NaGeSbO₅ in C2/c by DFT-r2SCAN → mean phonon frequency ⟨ω⟩ for Na atoms 179 1/cm, mean phonon frequency ⟨ω⟩ for Ge atoms 305 1/cm, mean phonon frequency ⟨ω⟩ for Sb atoms 246 1/cm, mean phonon frequency ⟨ω⟩ for O atoms 473 1/cm